| crystal | symmetry | case | method | remark | result |
|---|---|---|---|---|---|
| InGaZnO4 | P2/m | Sn-vacancy pair (SnIn–VO), with its cations ordered, on the In site with 6 O neighbours at a mean 2.19 Å and the O site with 1 Ga + 3 In neighbours at a mean 2.15 Å, net spin 0 μB at charge +3 and 1 μB at charge +2, in a metastable form at charge +2 | DD-r²SCAN | one charge is never the lowest (negative U); the pair isn't bound at some charges | (+3/+2) triple donor level above the valence band 3.04 eV; (+3/+2) triple donor level below the conduction band 1.04 eV |
| non-crystalline SiO2 with 4.1 surface OH groups per square nanometer | - | reaction O-H* + Ru(EtCp)(NC4H4) → O-Ru(EtCp)* + pyrrole (Ru(EtCp)(NC4H4) = (ethylcyclopentadienyl)(pyrrolyl)ruthenium) at a full inhibitor layer of acetic acid (bound by AcOH + OH* → C2H3O2* + H2O; 3.4 per nm²), 1.45 nm² cell | rev-vdW-DF2//r²SCAN+rVV10 | not checked against measurements; from a constrained structure, not a true saddle; one patch of a glass that a learned potential made; the slab has a lower form | transition-state energy relative to the separated reactants 1.73 eV; activation energy from the adsorbed state 2.36 eV; inhibitor-induced shift in transition-state energy (inhibited minus uninhibited surface, each at its best site) 2.14 eV |